Simulation summary

At the r2SCAN level, the (111) surface plane of monoclinic Sc4Ga4Ti7GeNb4Sb4O48 in Cm, #8 shows a γ_surf of 1.28 J/m².
At the r2SCAN level, the (100) surface plane of cubic TcVTi2 in Fm-3m, #225 shows a γ_surf of 2.51 J/m².
At the r2SCAN level, the (001) surface plane of tetragonal AlZn2CuSe4 in I-42m, #121 shows a γ_surf of 0.57 J/m².
At the r2SCAN level, the (213) surface plane of tetragonal Al3Li in I4/mmm, #139 shows a γ_surf of 0.82 J/m².
According to r2SCAN, the (110) surface of ScZrRu2 in Fm-3m has a γ_surf of 2.31 J/m².
At the PBEsol level, the (001) surface plane of tetragonal Al10Ga2CoSc2 in P4/mmm, #123 (NM calculation) shows a γ_surf of 1.10 J/m².
According to r2SCAN, the (131) surface plane of orthorhombic BiLaO2Te in Cmcm, #63 has a γ_surf of 0.60 J/m².
At the r2SCAN level, the (100) surface plane of orthorhombic NbTaLi2O4 in Pmma, #51 (remark: may be polar) shows a γ_surf of 2.20 J/m².
According to r2SCAN+rVV10, the (130) surface plane of orthorhombic Sn2HfSe4 in Pbam, #55 has a γ_surf of 0.23 J/m².
According to r2SCAN+rVV10, the (101) surface of Ag3AsSe4 in Pmn21 has a γ_surf of 0.39 J/m².
At the r2SCAN level, the (01-18) surface plane of rhombohedral Mo2Nb2Ti3Hf in R3m, #160 shows a γ_surf of 2.22 J/m².
At the r2SCAN level, the (201) surface plane of orthorhombic Al3Pd5 in Pbam, #55 shows a γ_surf of 1.51 J/m².
At the r2SCAN level, the (111) surface plane of orthorhombic NiCuCaO4 in Pnma, #62 shows a γ_surf of 1.35 J/m².
According to r2SCAN, the (10-10) surface plane of hexagonal RuZr5Sb3 in P6_3/mcm, #193 has a γ_surf of 0.91 J/m².
At the r2SCAN+rVV10 level, the (107) surface plane of tetragonal WTa2Si6 in I4/mmm, #139 shows a γ_surf of 2.53 J/m².
According to r2SCAN, the (041) surface plane of orthorhombic TiMg2B6 in Pbam, #55 has a γ_surf of 2.07 J/m².
At the r2SCAN level, the (032) surface plane of monoclinic CdCu2SiS4 in Pc, #7 (remark: perhaps lowered by a distortion) shows a γ_surf of 0.41 J/m².
According to r2SCAN, the (001) surface of Y3HfInAlSi4 in Pm has a γ_surf of 0.96 J/m².
According to r2SCAN, the (110) surface plane of cubic In5La3O12 in Ia-3d, #230 has a γ_surf of 1.57 J/m².
According to r2SCAN, the (10-10) surface plane of trigonal GeSi9C10 in P3m1, #156 (remark: may be polar) has a γ_surf of 3.75 J/m².
According to r2SCAN, the (100) surface plane of triclinic SnZnCu2SeS3 in P1, #1 has a γ_surf of 0.48 J/m².
At the r2SCAN level, the (110) surface of ScAuSi in F-43m shows a γ_surf of 1.00 J/m².
According to r2SCAN, the (011) surface plane of monoclinic WSr3O6 in P2_1/c, #14 has a γ_surf of 1.08 J/m².
According to r2SCAN+rVV10, the (0001) surface plane of trigonal GaSi3Se in P-3m1, #164 has a γ_surf of 0.13 J/m².
At the r2SCAN level, the (001) surface plane of orthorhombic Ti2SrO5 in Cmcm, #63 shows a γ_surf of 0.73 J/m².
At the r2SCAN+rVV10 level, the (10-16) surface plane of trigonal PtNiSe2Br2 in P-3m1, #164 shows a γ_surf of 0.51 J/m².
At the PBEsol level, the (100) surface of Fe7Ga4Al20 in Pm-3 (no spin) (remark: may be polar) shows a γ_surf of 1.70 J/m².
At the r2SCAN level, the (001) surface of orthorhombic Ba2SiO4 in Pnma shows a γ_surf of 0.65 J/m².
At the r2SCAN+rVV10 level, the (001) surface plane of triclinic B6O7N5H11 in P-1, #2 (remark: perhaps lowered by a distortion) shows a γ_surf of 0.16 J/m².
At the r2SCAN+U level, the (001) surface plane of orthorhombic RhFeMgO4 in Imma, #74 (remark: may be polar) shows a γ_surf of 1.58 J/m².
According to r2SCAN+rVV10, the (001) surface plane of monoclinic CrVO4H2 in Pm, #6 (remark: may be polar) has a γ_surf of 0.72 J/m².
At the r2SCAN+rVV10 level, the (01-12) surface plane of rhombohedral Sn2Na2Br3Cl3 in R3, #146 (differently terminated) shows a γ_surf of 0.25 J/m².